Formula	Symmetry	System	Functional	Remark	Result	expt.
Cd4HgSe5	R3m, No. 160	2 GPa	DFT-HSE06	-	cell length a 4.298 Å; c 52.59 Å; crystal density 6.188 g cm⁻³; mean nearest-neighbor separation 2.630 Å; smallest first-neighbour distance of cadmium 2.627 Å; longest center-to-vertex distance in the Cd coordination polyhedron 2.632 Å	-
Pb5SnTe6	C2/m, No. 12	(100) biaxial strain, ε = +0.75%	GFN1-xTB (tight binding)	-	E_strain 0.789 meV atom⁻¹; average in-plane stress (σ_xx + σ_yy)/2 (tensile > 0) 0.586 GPa	-
Ba3SeO6	R-3	-	r²SCAN+rVV10	-	conduction-band effective mass 0.60 m_e	-
Li2MgN2Zn	R3m, No. 160	+4.5% [11-20]/[1-100] shear strain	DSH	-	calculated direct gap E_g,dir 3.071 eV	-
tialite (aluminum titanate)	-	(100) biaxial strain, ε = +0.75%	HSE06+BSE	-	binding energy E_bind of the lowest momentum-direct exciton 1.062 eV; optical gap (lowest bright exciton) 3.999 eV; index of refraction n at a wavelength of 589 nm accounting for electron-hole attraction 2.051	unstrained Al2TiO5 (orthorhombic, Cmcm): refractive index 2.04 (at 589 nm, greatest principal value)
CdCu	P-6m2	-	DFT-PBEsol	-	calculated energy gap 0.00 eV	-
MgN2Zr	I4_1/amd, No. 141	biaxially strained by -3% in the (001) plane, cell otherwise fixed	PET-MAD-S 1.6 (machine-learned potential)	-	E_strain 37.48 meV atom⁻¹; average in-plane stress (σ_xx + σ_yy)/2 (tensile > 0) -19.02 GPa	-
Cl6Cu2Sn	R3, No. 146	(0001) biaxial strain, ε = -3%	r²SCAN+D3(BJ)	-	cell length a 6.164 Å; c 17.94 Å; crystal density 3.871 g cm⁻³; mean nearest-neighbor separation 2.227 Å; smallest first-neighbour distance of chlorine 2.196 Å; longest center-to-vertex distance in the Cl coordination polyhedron 2.199 Å	-
Ga2La3	I4/mmm, No. 139	-	DFT-r2SCAN	-	N(E) within ~0.2 eV of E_F 1.080 states/eV per atom	-
InPd3	Pm-3m, No. 221	-0.8% uniaxial strain parallel to [110]	HSEsol	-	N(E) within ~0.2 eV of E_F 0.506 states/eV per atom; mean Fermi velocity ⟨v_F⟩ 5.185 10⁵ m/s; E_strain 0.469 meV atom⁻¹; uniaxial normal stress (compression negative) -0.894 GPa	-
AuF2 (gold difluoride)	Cmce, No. 64	uniaxially strained by +2% along [001], zero transverse strain	HISS	-	N(E) within ~0.2 eV of E_F 0.305 states/eV per atom	-
FH4K5	Immm, No. 71	-	PET-MAD-S 1.6+D3(BJ) (machine-learned potential)	-	G_VRH 14.00 GPa; VRH-averaged elastic modulus E 33.49 GPa; Poisson's ratio (Voigt–Reuss–Hill average) 0.196; v_L (polycrystal) 4.608 km s⁻¹; polycrystalline shear wave velocity 2.833 km s⁻¹; Θ_D (elastic) 338.4 K	-
CdMg3Zn	Imm2, No. 44	1 GPa	HSEsol	-	calculated energy gap 0.00 eV	-
8H-silicon carbide	-	(0001) biaxial strain, ε = -0.5%	DFT-r2SCAN	-	lowest zone-centre optic mode frequency (negative when imaginary) 115.2 1/cm; mean phonon thermal conductivity κ_ph at a temperature of 300 K 372.3 W/m-K; 300 K lattice thermal conductivity (LTC) transverse to the c axis 416.0 W/m-K; c-axis κ_lat at 300 K 284.9 W/m-K; mean κ_lat of the monoisotopic crystal at T = 300 K 423.5 W/m-K	unstrained SiC (4H, P63mc): thermal conductivity 345 W/(m K) (single crystal, along c, 300 K, semi-insulating); unstrained SiC (6H, P63mc): thermal conductivity 4.9 W/(cm K), or 490 W/(m K) (in the basal plane, 298 K); unstrained SiC (phase not stated): thermal conductivity 5 W/(cm K) (approximate)
PdScZn	Cmcm, No. 63	-	DFT-r2SCAN	-	λ_e-ph 0.351; mean free path l_e of conduction electrons at 300 K 7.874 nm	-
WPt2Co	Cmmm	-	DFT-r2SCAN	-	cell length a 3.849 Å; b lattice parameter 3.853 Å; c 7.779 Å; crystal density 18.22 g cm⁻³; mean nearest-neighbor separation 2.709 Å; average bond length from Co to its 12 closest atoms 2.711 Å	-
BiIn2P	I-42d, No. 122	using the In2AsBi cell parameters	PET-OMAD-S (machine-learned potential)	-	lowest zone-centre optic mode frequency (negative when imaginary) 35.63 1/cm	-
Cd5SSe3Te	I4mm, No. 107	-	HISS	-	N(E) within ~0.2 eV of E_F 0.040 states/eV per atom	-
Br3ClCsCu2Tl	P1, No. 1	(001) biaxial strain, ε = -1.2%	DFT-r2SCAN	-	calculated direct gap E_g,dir 2.957 eV	-
MnIn	P6/mmm	-	DFT-r2SCAN	-	mean atomic volume 21.3 Å3/atom	-
CdNa2PbS2Se2	Fmm2, No. 42	-	DFT-r2SCAN	-	crystal density 4.130 g cm⁻³; mean nearest-neighbor separation 2.607 Å; cell length a 8.259 Å; b lattice parameter 8.475 Å; c 13.50 Å; mean distance between the sodium site and the 4 closest atoms 2.787 Å	-
CaY2Al9	R-3m	-	SevenNet-l3i5 (machine-learned potential)	without LO-TO splitting	highest Γ-point phonon frequency 332 1/cm	-
IrCu3	P-6m2	-	DFT-r2SCAN	-	electrical resistivity at 300 K 9.2 μΩ·cm	-
BiLi2Te4Y	P2/m, No. 10	-	v2-sregTM	-	directional harmonic mean hole mass ⟨1/m_h*⟩⁻¹ 0.301 m_e	-